DFT results

crystal  symmetry  case  theory  remark  specific surface energy [J m-2]  expt.
trigonal selenium(022̄1) surface  -  -  r2SCAN+rVV10  -  0.24  Se (P3121): mean surface energy 0.291 J/m² (sessile drop)
ZrPtPb(1 1 0) surface  F4̄3m, No. 216  -  r2SCAN  -  1.63  -
Mg₆Ni(1̄ 1 3) surface  P1̄, No. 2  non-spin-polarized  r2SCAN  -  0.85  -
Fe5GaAl4  P4/mmm  (105) surface  r2SCAN  -  1.56  -
Co₄SnS₈(2 1 0) surface  F4̄3m, No. 216  non-spin-polarized  r2SCAN  -  0.54  -
K₂MnO₃(1 1 1) surface  Cmcm, No. 63  -  r2SCAN+U  -  0.57  -
PdCdSb(3 3 1) surface  F4̄3m, No. 216  -  r2SCAN  -  0.79  -
hexagonal yttrium oxide(0001) surface  P3̄m1, No. 164  -  r2SCAN  -  0.91  Y2O3 (cubic, Ia-3): mean surface energy 1.66 J/m² (surface enthalpy)
chalcopyrite cadmium tin arsenide(1 1 0) surface  -  -  r2SCAN  -  0.56  -
Te₂Br₂Cl₂(0 1 1) surface  P1, No. 1  -  r2SCAN+rVV10  -  0.16  -
Sm₂FeGe₄(1 1 3) surface  Amm2, No. 38  -  PBEsol  -  1.20  -
TiGe(1 1 0) surface  Pnma, No. 62  -  PBEsol  -  1.60  -
La₂NiGa(1 1 1) surface  Amm2, No. 38  non-spin-polarized  r2SCAN+rVV10  -  1.03  -
CaIr₃B₂(213̄0) surface  P6/mmm, No. 191  -  r2SCAN  -  2.39  -
CaIr₃Si₂(1 0 1) surface  Imma, No. 74  -  r2SCAN  -  1.76  -
BaPd₂InSn(1 0 1) surface  P4/nmm, No. 129  -  r2SCAN  perhaps lowered by a distortion  0.80  -
SrIn₂I₈(1 0 5) surface  I422, No. 97  -  r2SCAN+rVV10  -  0.09  -
Hf₂ZnB₂(0 1 0) surface  Cmmm, No. 65  -  r2SCAN  -  2.00  -
Fe3Al2Ge  P-3m1  (10-12) surface  r2SCAN  -  1.52  -
Sm3Co2Ge3  Cmcm  (041) surface, no spin  PBEsol  -  1.10  -
MnFe3Si4  R3  (0001) surface  r2SCAN  -  2.13  -
RaBiO₂Cl(0 1 0) surface  Cmcm, No. 63  -  r2SCAN+rVV10  may be polar  1.22  -
Nb₄FeP(3 3 2) surface  I422, No. 97  -  r2SCAN  -  2.46  -
Mo₂CoB₂(0 1 3) surface  Immm, No. 71  non-spin-polarized  r2SCAN  -  3.42  -
Ca4Mg3H14  P-62m  (10-10) surface  r2SCAN  -  0.66  -
Rb2NaBiF6  Fm-3m  (110) surface  r2SCAN  -  0.31  -
C14 TiZn₂(112̄1) surface  -  -  r2SCAN  -  1.83  -
KSbS2  C2/c  (110) surface  r2SCAN+rVV10  -  0.27  -
hafnium oxysulfide(2 1 0) surface  P2₁3, No. 198  -  r2SCAN+rVV10  -  1.36  -
Cu2CdSiSeS3  Cm  (010) surface  r2SCAN  -  0.60  -
WRu₇(0001) surface  P6̄m2, No. 187  -  r2SCAN  -  2.78  -
TiMnFe₄(2 1 0) surface  F4̄3m, No. 216  -  r2SCAN  -  2.40  -